Formula	Case	Method	Remark	Result
a shorted capacitor of polar (Pca21) HfO2 (111) between Ru(0001) electrodes	6 cation planes thick, hcp Ru strained to fit the film, abrupt single-domain model, polarization counted from cubic fluorite, with 1/2 F added for each outermost cation at its top interface, polarized away from the top interface	TASK on r2SCAN+rVV10 geometries	not checked against measurements	out-of-plane electric field in the film (negative when opposite to the polarization) -1.6 MV/cm
short-circuited WN(0001)/ZnO(0001)/WN(0001) capacitor with a wurtzite film and W-terminated electrodes	8 cation planes thick, NiAs-type WN strained to fit the film, single domain	RPBE on r2SCAN+rVV10 geometries	not checked against measurements; an interface reacted; carriers spilled into the film in r2SCAN+rVV10, so barriers and fields reflect a pinned band edge, not the interface	out-of-plane electric field in the film (negative when opposite to the polarization) -7.6 MV/cm
MFM capacitor at V = 0 (film: Pca21 ZrO2 (001), both electrodes: TiN (111) with Ti termination)	8 cation planes thick, rock-salt TiN strained to fit the film, abrupt single-domain model, polarization counted from cubic fluorite, with 1/2 N added for each outermost cation at its top interface, polarized away from the top interface	TASK on r2SCAN+rVV10 geometries	not checked against measurements; a band edge is near the Fermi level in r2SCAN+rVV10, so carriers may spill into the film	out-of-plane electric field in the film (negative when opposite to the polarization) -5.3 MV/cm
short-circuited MoN(0001)/Al0.86B0.14N(0001)/MoN(0001) capacitor with a wurtzite film and N-terminated electrodes	8 cation layers thick, ordered alloy with zigzag minority-cation chains, NiAs-type MoN strained to match the film, abrupt interfaces, single domain	LDA on r2SCAN+rVV10 geometries	not checked against measurements; the electrode is strained by up to 6.4%; an electrode reconstructed; sensitive to spin	out-of-plane electric field in the film (negative when opposite to the polarization) -8.0 MV/cm
ferroelectric o-phase (Pca21) ZrO2 (001) layer between two grounded Mo (110) contacts	8 cation planes thick, bcc Mo strained to fit the film, abrupt single-domain model, polarization counted from cubic fluorite, with 1/2 H added for each outermost cation at its top interface, polarized toward the top interface	PBEsol on r2SCAN+rVV10 geometries	not checked against measurements	out-of-plane electric field in the film (negative when opposite to the polarization) -0.4 MV/cm
tetragonal PbZr0.5Ti0.5O3(001) thin film (space group P4mm) with gold (001) top and bottom electrodes shorted together	16 cation planes thick, ending in (Zr,Ti)O2 below and PbO above, ordered alloy, fcc Au strained to fit the film, abrupt single-domain model, polarized away from the top interface	TASK on r2SCAN+rVV10 geometries	not checked against measurements; sensitive to the k-mesh	out-of-plane electric field in the film (negative when opposite to the polarization) -6.0 MV/cm
short-circuited Re(0001)/wurtzite Ga0.67Sc0.33N(0001)/Re(0001) capacitor	8-cation-layer film, minority cations ordered in zigzag chains, hcp-Re electrodes strained to the film lattice, monodomain	PBEsol on r2SCAN+rVV10 geometries	not checked against measurements; an interface reacted	out-of-plane electric field in the film (negative when opposite to the polarization) 0.7 MV/cm
shorted thin-film capacitor of wurtzite-structured Al0.86B0.14N(0001) with N-terminated TiN(111) as top and bottom electrodes	single-domain film of 8 cation layers, zigzag-chain ordering of the minority cation, NaCl-type TiN coherently strained to the film	LDA on r2SCAN+rVV10 geometries	not checked against measurements; an electrode reconstructed; an interface reacted	out-of-plane electric field in the film (negative when opposite to the polarization) -0.3 MV/cm
short-circuited capacitor of monoclinic P21/c Hf0.5Zr0.5O2 (001) between O-terminated IrO2(100) electrodes	8 cation planes thick, ordered alloy, clamped to the polar phase's lattice, twofold axis a along the polar phase's long axis, rutile IrO2 strained to fit the film, abrupt single-domain model	PBEsol on r2SCAN+rVV10 geometries	not checked against measurements	magnitude of the normal component of the electric field within the film 1.3 MV/cm
ferroelectric o-phase (Pca21) Hf0.5Zr0.5O2 (001) layer between two grounded Mo (110) contacts	8 cation planes thick, ordered alloy, bcc Mo strained to fit the film, abrupt single-domain model, polarization counted from cubic fluorite, with Zr in place of all the outermost cations at its top interface, polarized toward the top interface	LDA on r2SCAN+rVV10 geometries	not checked against measurements	out-of-plane electric field in the film (negative when opposite to the polarization) 2.8 MV/cm
a shorted capacitor of polar (Pca21) Hf0.5Zr0.5O2 (001) between W(110) electrodes	10 cation planes thick, ordered alloy, bcc W strained to fit the film, abrupt single-domain model, polarization counted from cubic fluorite	RPBE on r2SCAN+rVV10 geometries	not checked against measurements	out-of-plane electric field in the film (negative when opposite to the polarization) 2.0 MV/cm
shorted thin-film capacitor of wurtzite-structured Zn0.67Mg0.33O(0001) with Si-terminated CoSi2(111) as top and bottom electrodes	8 cation planes thick, ordered alloy with zigzag chains of the rarer cation, fluorite-type CoSi2 strained to fit the film, single domain	r2SCAN+rVV10	not checked against measurements; an electrode reconstructed; an interface reacted; a band edge is near the Fermi level in r2SCAN+rVV10, so carriers may spill into the film	out-of-plane electric field in the film (negative when opposite to the polarization) 2.4 MV/cm
short-circuited TiB2(0001)/Ga0.67Sc0.33N(0001)/TiB2(0001) capacitor with a wurtzite film and Ti-terminated electrodes	8 cation planes, zigzag-chain ordered alloy of the minority cation, AlB2-type TiB2 clamped to the film's in-plane lattice parameter, single-domain film	LDA on r2SCAN+rVV10 geometries	not checked against measurements; the electrode is strained by up to 5.3%; an interface reacted; rough, as the potential in the film isn't linear	out-of-plane electric field in the film (negative when opposite to the polarization) 1.9 MV/cm
polar orthorhombic HfO2(111) thin film (space group Pca2_1) with gold (111) top and bottom electrodes shorted together	thickness 6 cation planes, fcc-Au strained in plane to the ferroelectric, atomically sharp interfaces, monodomain, polarization with respect to the cubic fluorite phase	TASK on r2SCAN+rVV10 geometries	not checked against measurements; the electrode is strained by up to 7.7%; an electrode reconstructed	out-of-plane electric field in the film (negative when opposite to the polarization) -4.6 MV/cm
short-circuited Mo(111)/wurtzite Al0.86B0.14N(0001)/Mo(111) capacitor	thickness 8 cation layers, zigzag-chain ordering of the minority cation, bcc-Mo strained to the film's in-plane lattice, single domain, abrupt interfaces	r2SCAN+rVV10	not checked against measurements	out-of-plane electric field in the film (negative when opposite to the polarization) -4.8 MV/cm
MFM capacitor at V = 0 (film: Pca21 Hf0.5Zr0.5O2 (001), both electrodes: TaN (111) with Ta termination)	8 cation planes thick, ordered alloy, rock-salt TaN strained to fit the film, abrupt single-domain model, polarization counted from cubic fluorite, with 1/2 O removed and 1/2 N added for each outermost cation at its top interface, polarized toward the top interface	r2SCAN+rVV10	not checked against measurements; an electrode reconstructed; a band edge is near the Fermi level in r2SCAN+rVV10, so carriers may spill into the film	out-of-plane electric field in the film (negative when opposite to the polarization) -4.4 MV/cm